Crystal & Symmetry & System & Theory & Result \\
\hline
ThRuAsO & P4/nmm, tetragonal & - & isotropic Eliashberg theory in r2SCAN & superconducting critical temperature T$_{c}$ from the isotropic Eliashberg equations 7.4 K \\
YScZr$_{2}$N$_{4}$ & R$\bar{3}$m, rhombohedral & - & isotropic Eliashberg theory in PBEsol & superconducting critical temperature T$_{c}$ from the isotropic Eliashberg equations 1.2 K \\
Ti$_{4}$N$_{3}$ & I4/mmm, tetragonal & - & isotropic Eliashberg theory in r2SCAN & superconducting critical temperature T$_{c}$ from the isotropic Eliashberg equations 4.0 K \\
Hf$_{3}$Si$_{2}$ & P4/mbm, tetragonal & spin-orbit: if heavy & Eliashberg theory (on r2SCAN's linear response, with PBEsol's spin-orbit correction) & superconducting critical temperature T$_{c}$ from the isotropic Eliashberg equations 0.3 K; anisotropic Eliashberg Tc with the r2SCAN functional (incl. SOC correction, if any) 0.4 K; electron-phonon coupling strength 0.39; ω$_{log}$ (r2SCAN, with any SOC correction) 17.6 meV; r2SCAN electronic specific heat coefficient γ, including any spin-orbit correction 11.11 mJ/(mol K²); clean-limit λ$_{L}$ (r2SCAN, SOC-corrected where applicable) 68 nm \\